Simulation summary

According to r²SCAN, the (3-2-12) surface of Fe3Rh4 in R-3 has a surface energy of 2.14 J/m².

At the r²SCAN level, orthorhombic ZnInGeN3 in #33 shows a ρ of 6.44 g/cm3, an E_hull (compound itself excluded from the hull) of 37 meV/atom and an atomization energy per atom of 3.91 eV atom⁻¹.

At the r²SCAN level, tetragonal Y8MnFe4Sc2GaO24 in #80 (remark: the magnetic order is undecided) shows a maximum on-site magnetic moment of 3.66 μB, a magnetic polarization J of 0.09 T and an energetic preference for ferromagnetism over the lowest-lying alternative ordering of -15 meV per magnetic atom.

According to r2SCAN+U, monoclinic Co2VO5 in #15 has a formation energy from the elements of -1.68 eV atom⁻¹.

At the r2SCAN+rVV10 level, tetragonal Ge2Se5 in #140 shows a ρ of 5.11 g/cm3, an E_hull (compound itself excluded from the hull) of 195 meV/atom, an atomization energy per atom of 3.15 eV atom⁻¹ and a total density of states (TDOS) at E_F of 0.01 per eV per atom.

At the r²SCAN level, the (10-11) surface of CoIr in P63/mmc shows an E_vac − E_F of 5.03 eV.

According to r2SCAN+rVV10, TiRu2O7 in Pnma has a calculated VBM–CBM gap of 0.27 eV.

According to r²SCAN, monoclinic Ca2PdZrO6 in #14 has a volume per atom of 12.1 Å³/atom.

At the r2SCAN+DMFT at 600 K with a fixed double counting level, tetragonal NbV2Pd9 in #139 (double counting: fixed, bands: r2scan, kelvin: 600) shows a relative DMFT spectral weight of the magnetic ions at the poorer gap edge (taken as 0 for no gap or a gap set by a wide band) of 0.00 %.

At the PBEsol+DMFT at 600 K with a fixed double counting level, orthorhombic Co13Ir4B2 in #65 (double counting: fixed, bands: pbesol, kelvin: 600) shows a relative DMFT spectral weight of the magnetic ions at the poorer gap edge (taken as 0 for no gap or a gap set by a wide band) of 0.00 % and a mean persistent Co moment (DMFT) of 1.16 μB.

According to r2SCAN+rVV10, Co2P in Fm-3m has a net magnetic moment μ of 0.00 Bohr magnetons per atom.

At the r²SCAN level, monoclinic Ni2Pd5Te in #12 shows a ρ of 10.70 g/cm3, an E_hull (compound itself excluded from the hull) of 49 meV/atom, an atomization energy per atom of 4.12 eV atom⁻¹ and a total density of states (TDOS) at E_F of 0.61 per eV per atom.